Calculated properties

HSE06 gives a (110)-oriented monoclinic calcium pyroniobate surface (C2/m) (16.4 Å thick film) a computed band gap of 5.42 eV. Measurements on bulk Ca2Nb2O7 (phase not stated) find a band gap of 4.3 eV (powder).